Q: What does optB88-vdW//r2SCAN+rVV10 give for the reaction MoO2Cl2 → MoO2Cl* + Cl* at a full inhibitor layer of bis(dimethylamino)dimethylsilane (bound by SiMe2(NMe2)2 + H* → SiC4H12N* + C2H7N; 1.7 per nm²) on a-HfO2 with an OH site density of 6.7 sites/nm² (1.19 nm² of surface per supercell) (remark: not checked against measurements; in the adsorbed product the ligand only bridges to the surface; one patch of a glass that a learned potential made)?
A: The energy of the adsorbed products relative to the separated reactants is -1.49 eV.

Task: estimate the transition-state theory on optB88-vdW//r2SCAN+rVV10 result for tris(dimethylamino)silane adsorbed on a full inhibitor layer of aniline (bound by aniline → C6H6N* + ½ H2; 5.4 per nm²) on clean Cu(111) surface (1.48 nm² of surface per supercell) (remark: not checked against measurements; with estimated vibrations).
Answer: log10 of the rate coefficient for molecular desorption in s⁻¹ at 150 °C 12.3

Q: What does r2SCAN+rVV10 give for the reaction Ru(chd)(CO)2* + H2 → Ru(chd)(CO)2(H2) (which leaves the surface) on TiN(111), with a full layer of O in the places of the next N, and H on one O in three, carrying the product of Ru(chd)(CO)3 → Ru(chd)(CO)2* + CO (0.93 nm² of surface per supercell)?
A: The d_TS(Ru–H) of the bond formed in the reaction is 2.72 Å, the d_TS(Ru–O) of the bond cleaved in the reaction is 3.57 Å, the lower limit on the imaginary-mode wavenumber at the TS is 139 cm^-1 and the zero-point energy of the transition state less that of the separated reactants is 0.08 eV.

Q: What does transition-state theory on rev-vdW-DF2//r2SCAN+rVV10 give for the reaction MoCl5 → MoCl4* + Cl* at a full inhibitor layer of octylphosphonic acid (bound by OctPO3H2 → PC8H18O3* + ½ H2; 5.4 per nm²), less one molecule per cell, on clean W(110) surface (supercell area 1.48 nm², p_gas = 10 Pa) (remark: not checked against measurements; an inhibitor lifts off the surface, over an unknown barrier; from a constrained structure, not a true saddle; includes a rearrangement of the surface; other bonds change too; the inhibitors move aside, over an unknown barrier; the reference layer relaxed to a lower form; the top may be a constrained point on the way into the layer; the top may be too high; with estimated vibrations)?
A: The base-10 logarithm of the reverse rate coefficient in s⁻¹ at 400 °C is -9.6 and the log10 γ (γ = reaction probability per collision) at 400 °C is -5.8.

Q: What does transition-state theory on HSE06-D3(BJ)//r2SCAN+rVV10 give for the reaction Mo(NtBu)2(NMe2)* + H2 → MoH(NtBu)2* + HNMe2 on Cu2O(100) with 5.6 bridging OH per nm² (a model of copper's native oxide), carrying the product of O-H* + Mo(NtBu)2(NMe2)2 → O-Mo(NtBu)2(NMe2)* + HNMe2 (supercell area 1.43 nm², p_gas = 10 Pa) (remark: not checked against measurements; a higher saddle may lie on the way; an approximate top, which may be no true saddle)?
A: The log10(r_net / s⁻¹) per site at 150 °C, competing reactions neglected is -8.1, the log10(r_net / s⁻¹) per site at 250 °C, competing reactions neglected is -6.1, the log10(r_net / s⁻¹) per site at 350 °C, competing reactions neglected is -4.8 and the log10(r_net / s⁻¹) per site at 450 °C, competing reactions neglected is -3.8.

Task: estimate the transition-state theory on HSE06-D3(BJ)//r2SCAN+rVV10 result for tetrakis(dimethylamido)hafnium adsorbed on a full inhibitor layer of (dimethylamino)trimethylsilane (bound by SiMe3(NMe2) + H* → SiC3H9* + C2H7N; 3.4 per nm²) on OH- and H-passivated Si(100)-(2×1) with one of each on every dimer and the OH groups lined up on a single side of the row (supercell area 1.18 nm², p_gas = 10 Pa) (remark: not checked against measurements; with estimated vibrations).
Answer: log10 θ_eq of the intact molecule at 250 °C, neglecting reactions -10.2

Q: What does optB88-vdW//r2SCAN+rVV10 give for the reaction [C4H9O3P]H* + MoCl5 → [C4H9O3P]MoCl4* + HCl at a full inhibitor layer of butylphosphonic acid (bound by BuPO3H2 → PC4H10O3* + ½ H2; 5.2 per nm²) on clean c-TaN(100), distorted (1.54 nm² of surface per supercell) (remark: not checked against measurements; the ideal slab's distortion is peculiar to this cell)?
A: The E_TS relative to the separated reactants is 0.93 eV, the energy of the adsorbed products relative to the separated reactants is 0.92 eV and the reaction energy including product desorption, relative to the separated reactants is 0.09 eV.

Task: estimate the optB88-vdW//r2SCAN+rVV10 result for the reaction O-H* + Co(iPr-amd)2 → O-Co(iPr-amd)* + HiPr-amd (Co(iPr-amd)2 = bis(N,N'-diisopropylacetamidinato)cobalt) at a full inhibitor layer of (dimethylamino)trimethylsilane (bound by SiMe3(NMe2) + H* → SiC3H9* + C2H7N; 0.7 per nm²) on methylated a-SiO2 slab modeling SiOCH, bearing 2.8 Si-CH3 groups and 1.4 OH groups per nm² (1.45 nm² of surface per supercell) (remark: not checked against measurements; from a constrained structure, not a true saddle; one patch of a glass that a learned potential made; the slab may have a lower form).
Answer: E_TS relative to the separated reactants -0.80 eV, activation energy E_a referenced to the adsorbed state 0.42 eV and increase in TS energy caused by the inhibitor, relative to the uninhibited surface, each at its best site 0.44 eV

Task: estimate the transition-state theory on optB88-vdW//r2SCAN+rVV10 result for the reaction C4H10N* → C4H9N + H* at a full inhibitor layer of butylamine (bound by BuNH2 → C4H10N* + ½ H2; 2.5 per nm²) on clean Ru(0001) surface (1.57 nm² of surface per supercell) (remark: r2SCAN+rVV10 missed its lab check on layers' densities and losses; faster ways of decomposing weren't searched; the loss may only thin the layer).
Answer: log10(r_net / s⁻¹) per site at 150 °C, competing reactions neglected 1.1, log10(r_net / s⁻¹) per site at 250 °C, competing reactions neglected 4.6, log10(r_net / s⁻¹) per site at 350 °C, competing reactions neglected 6.8 and log10(r_net / s⁻¹) per site at 450 °C, competing reactions neglected 8.3

Task: estimate the transition-state theory on optB88-vdW//r2SCAN+rVV10 (no better than guessing on published processes) result for the initial uptake of MoF6 with no inhibitor on bare Mo(110) versus aminated monoclinic HfO2(001), with 3.8 bridging NH2 and 3.8 bridging OH per nm² (precursor at 10 Pa) (remark: r2SCAN+rVV10 missed its lab check on sticking probabilities; first steps on ideal surfaces, not a film's selectivity; the slab has a lower form; this approach missed its lab check on selectivity; uptake on Mo(110) may be too high).
Answer: log10 of the uptake rate on Mo(110) over that on nitrided HfO2 (250 °C) 0.2

Task: estimate the ωB97M-V//r2SCAN+rVV10 result for the reaction [C6H6N]* + Ru(tmm)(CO)3 → [C6H6N]Ru(tmm)(CO)2* + CO (Ru(tmm)(CO)3 = tricarbonyl(trimethylenemethane)ruthenium) at a full inhibitor layer of aniline (bound by aniline → C6H6N* + H*; 2.7 per nm²), less one molecule per cell, on bare amorphous Al2O3 (1.11 nm² cell) (remark: not checked against measurements; from a constrained structure, not a true saddle; one patch of a glass that a learned potential made).
Answer: E_TS relative to the separated reactants 1.61 eV and activation energy E_a referenced to the adsorbed state 2.63 eV

Task: estimate the r2SCAN+rVV10 result for MoCl5 adsorbed on a full inhibitor layer of butylphosphonic acid (bound by BuPO3H2 → PC4H10O3* + H*; 2.8 per nm²), less one molecule per cell, on (0001) surface of wurtzite CoO bearing 5.7 bridging OH groups per square nanometre, representing cobalt native oxide (1.40 nm² of surface per supercell) (remark: not checked against measurements; includes a rearrangement of the surface; its electronic state is in doubt).
Answer: adsorption energy of the intact molecule, negative when bound -2.45 eV

Task: estimate the HSE06-D3(BJ)//r2SCAN+rVV10 result for tetrakis(dimethylamido)hafnium adsorbed on Ge(100)-(2×1), with one H on each dimer atom (1.28 nm² cell) (remark: not checked against measurements).
Answer: adsorption energy of the intact molecule, negative when bound -0.85 eV

Task: estimate the transition-state theory on ωB97M-V//r2SCAN+rVV10 result for H2 adsorbed on β-Si3N4(0001) with 6.0 OH and 6.0 NH per nm², carrying the product of Mo(cht)(CO)3 → Mo(cht)(CO)2* + CO (1.50 nm² cell, gas at 10 Pa) (remark: not checked against measurements; the precursor's own reaction is doubtful; the slab has a lower form).
Answer: log10 θ_eq of the intact molecule at 250 °C, neglecting reactions -7.5

Task: estimate the rev-vdW-DF2//r2SCAN+rVV10 result for the reaction O-H* + MoF6 → O-MoF5* + HF (with that O pulled off the surface in the product's settled form) on hydroxylated w-ZnO(0001) with 5.6 bridging OH nm⁻² (1.08 nm² of surface per supercell) (remark: not checked against measurements; the polar slab has an unscreened field).
Answer: energy of the adsorbed products relative to the separated reactants -2.26 eV, reaction energy including product desorption, relative to the separated reactants -1.72 eV, annealed-surface reaction energy, separated reactants to separated products -1.95 eV and E_des of the gaseous product 0.54 eV

Q: What does transition-state theory on optB88-vdW//r2SCAN+rVV10 give for tricarbonyl(2,3-dimethylbutadiene)ruthenium adsorbed on uncovered WC(0001) terminated by W (supercell area 0.88 nm², p_gas = 10 Pa) (remark: not checked against measurements)?
A: The log10 θ_eq of the intact molecule at 250 °C, neglecting reactions is 0.0.

Q: What does r2SCAN+rVV10 give for the reaction HfCl4 → HfCl3* + Cl* on bare β-Mo2N(001) (1.44 nm² of surface per supercell) (remark: this method missed its lab check on barriers; r2SCAN+rVV10's magnetism here may be an artefact; the slab has a lower form)?
A: The activation energy E_a referenced to the adsorbed state is 0.88 eV and the E_TS relative to the separated reactants is -3.20 eV.

Task: estimate the r2SCAN+rVV10 result for the reaction O-[C3H9Si]* + HfCl4 → O-HfCl3* + [C3H9Si]Cl at a full inhibitor layer of (dimethylamino)trimethylsilane (bound by SiMe3(NMe2) + H* → SiC3H9* + C2H7N; 3.3 per nm²) on Si-OH/Ge-H-terminated Si0.5Ge0.5(100), every dimer having OH on its Si and H on its Ge, on alternate sides of the row (1.22 nm² of surface per supercell) (remark: one random arrangement of the alloy).
Answer: reacting Si-Cl distance at the transition state 2.56 Å, reacting Hf-O distance at the transition state 2.17 Å, reacting Si-O distance at the transition state 2.27 Å and reacting Hf-Cl distance at the transition state 2.48 Å

Q: What does r2SCAN+rVV10 give for the reaction Ru(EtCp)2 → Ru(EtCp)* + EtCp* (Ru(EtCp)2 = bis(ethylcyclopentadienyl)ruthenium) on (0001)-oriented hexagonal La2O3 with a hydroxyl-terminated surface carrying 10.0 OH sites per nm² (1.20 nm² of surface per supercell) (remark: crowded by its periodic images; the saddle covers only part of the step; the slab has a lower form; the surface has many forms, and lower ones may exist)?
A: The d_TS(Ru–O) of the bond formed in the reaction is 2.27 Å, the d_TS(C–La) of the bond formed in the reaction is 3.62 Å, the smallest of the 5 scissile ruthenium–carbon bond distances at the transition state is 2.19 Å, the longest of the 5 scissile Ru–C bond lengths in the TS geometry is 3.48 Å and the lower limit on the imaginary-mode wavenumber at the TS is 54 cm^-1.